First-principles data

* methylated amorphous SiO2 (a model of SiOCH), with 2.8 Si-CH3 and 1.4 OH per nm², Si2Cl6 adsorbed, 1.45 nm² cell: rev-vdW-DF2//r2SCAN+rVV10 (remark: not checked against measurements; one patch of a glass that a learned potential made; the slab may have a lower form) energy change on adsorption of the intact molecule (negative if bound) -0.50 eV